Q: What does r2SCAN give for a N_O center (site 10 of 10) in monoclinic Ta3VO10 [Pm, #6] (2.5% N)?
A: The net spin moment of the cell is 1 μB and the largest spin moment on one atom is 0.612 μB.

Q: What does PBEsol give for a Sr_Na center (14-fold site) in monoclinic ordered Na0.5Li0.5C [C2, #5] (1 in 6) (remark: doubtful)?
A: The net spin moment of the cell is 0.206 μB and the largest spin moment on one atom is 0.014 μB.

Task: estimate the PBEsol result for a P_O center (site 3 of 3) in α-CdSO4 [Pmn21, #31] (1 in 16).
Answer: net spin moment of the cell 1 μB and largest spin moment on one atom 0.325 μB

Task: estimate the MS2 result for a neutral V_Si center in chalcopyrite MgSiN2 [I-42d, #122] (32-atom cell).
Answer: net spin moment of the cell 4 μB and largest spin moment on one atom 0.562 μB

Q: What does LDA give for a Nb_Ti center in rhombohedral TiSiC2 [R3m, #160] (1 in 7) (remark: doubtful)?
A: The net spin moment of the cell is 0.002 μB and the largest spin moment on one atom is 0.000 μB.

Task: estimate the PBE result for a neutral V_As center (site 2 of 6) in monoclinic GaAl3B2As6 [Cm, #8] (36-atom cell) (remark: doubtful).
Answer: net spin moment of the cell 0.225 μB and largest spin moment on one atom 0.016 μB

Task: estimate the PBEsol result for Cl substituting for O in TiSiN2O [Cc] (16.7% Cl).
Answer: net spin moment of the cell 1 μB and largest spin moment on one atom 0.284 μB

Task: estimate the PBE result for a neutral V_Ta center in monoclinic InTaO4 (24-atom cell).
Answer: net spin moment of the cell 5 μB

Task: estimate the r2SCAN result for a Sb_Si center in alpha-cristobalite SiO2 (12.5% Sb).
Answer: net spin moment of the cell 1 μB and largest spin moment on one atom 0.225 μB

Q: What does r²SCAN+rVV10 give for a neutral Bi vacancy in Bi2GeO5 [Cmc21] (32-atom cell)?
A: The net spin moment of the cell is 1 μB and the largest spin moment on one atom is 0.119 μB.

Q: What does r²SCAN+D3(BJ) give for an As_S center in beta-Zr2N2S (25% As) (remark: doubtful)?
A: The net spin moment of the cell is 0.102 μB and the largest spin moment on one atom is 0.056 μB.

Task: estimate the PBE result for a neutral V_As center (site 2 of 2) in trigonal Cs3As5O9 [P31m, #157] (34-atom cell).
Answer: net spin moment of the cell 1.008 μB and largest spin moment on one atom 0.453 μB